First-principles data

| Compound | Symmetry | Case | Method | Remark | Result |
|---|---|---|---|---|---|
| Ba4Ge3O10 | I4/mmm | +0.75% uniaxial strain along [110] | GGA-PBEsol | - | E(ε) − E(0) 0.558 meV/atom; σ (uniaxial, tension positive) 1.821 GPa |
| Sr3BaS4 | Pm-3m | - | r2SCAN meta-GGA | - | harmonic mean of the directional hole effective masses 0.594 mₑ |
| Cs2PbClI3Br2 | Fmm2 | - | r2SCAN meta-GGA | doubtful: the cell and its end members may not have kept one structure | energy of mixing ΔE_mix (reference states: Cs2PbClBr5 and Cs2PbClI5, both in space group I4mm) 4.855 meV/atom |
| Ti3GeO8 | Pmmm | - | r2SCAN+D3(BJ) | - | average volume per atom 10.1 Å³/atom |
| YOsH6 | R-3m | - | DFT-LDA | - | mean density of states in a window of roughly ±0.2 eV centred on E_F 0.459 states/eV per atom; near-E_F spin polarization -13.07 %; maximum spin magnetic moment on a single atom 0.246 Bohr magnetons |
| Hf2Co | I4/mcm | - | HSE06 hybrid DFT | - | mean density of states in a window of roughly ±0.4 eV centred on E_F 0.654 states/eV per atom; highest Γ-point phonon frequency of the simulation cell 248.2 cm-1 |
| ScIn2AlO6 | C2/m | - | HSE06 hybrid DFT | - | cell length a 9.274 angstrom; unit-cell parameter b 5.459 angstrom; length of lattice vector c 5.173 angstrom; crystallographic density D_x 5.984 g/cc; ⟨d_NN⟩ 1.959 angstrom; β (conventional cell) 122.6 ° |
| Sc2AlN3 | Immm | at 6 GPa | GGA-PBEsol | - | average volume per atom 10.0 Å³/atom |
| KGeO6I | P312 | -1.2% uniaxial strain along [1-100] | HSE06 hybrid DFT | - | calculated direct gap E_g,dir 4.946 eV; E(ε) − E(0) 1.086 meV/atom; σ (uniaxial, tension positive) -1.932 GPa |
| Pb3SnO6 | R-3 | - | GGA-PBEsol | - | frequency of the lowest Γ-point optical mode (negative values denote imaginary frequencies) 69.34 cm-1; mean clamped-ion dielectric constant 7.594; isotropically averaged refractive index n(λ → ∞) 2.756 |
| Zn2Ge2P2SbAs | P1 | - | r2SCAN meta-GGA | doubtful | conduction-band effective mass 0.08 mₑ |
| InGeO3 | P-31m | - | PET-MAD-S 1.6+D3(BJ) (machine-learned potential) | - | bulk elastic modulus 109 GPa |